Computed values

At the SCAN level, a two-dimensional crystal of GeSb₂Se₂Te₂ (R3m, #160) (2 ML) (remark: doubtful) shows a conduction band minimum below the vacuum level of 5.7 eV.
At the WC level, the (010) face of GeSiO₄ (Pc, #7) (14.3 Å thin film) shows a conduction band minimum below the vacuum level of 5.0 eV.
At the r²SCAN+rVV10 level, a two-dimensional crystal of HfZrN₂I₂ (R3m, #160) (3 ML) (remark: doubtful) shows a conduction band minimum below the vacuum level of 4.2 eV.
According to HSE06@PBE, the (11-20) surface of InAlN2 (R3m) (8.3 Å film) has a conduction band minimum below the vacuum level of 4.1 eV.
According to GGA-PBE, the (112̄0) face of CdSiNSb (P3m1, #156) (9.8 Å thin film) has a conduction band minimum below the vacuum level of 4.0 eV.
In the lab, SnS2 (P-3m1) shows an electron affinity of 4.16 eV (single crystal, 300 K, slight surface contamination, possible band bending, XPS and IPES). At the HSEsol level, a sheet of 2H-SnS2 (P-3m1) (1 layer) shows a conduction band minimum below the vacuum level of 5.1 eV.
At the PBE0@PBE level, the (112̄0) face of alpha-LiAlO₂ (9.8 Å thin film) shows a conduction band minimum below the vacuum level of 1.6 eV.
At the GGA-PBE level, the (100) face of ScAlO₃ (C2/m, #12) (18.5 Å thin film) shows a conduction band minimum below the vacuum level of 2.3 eV.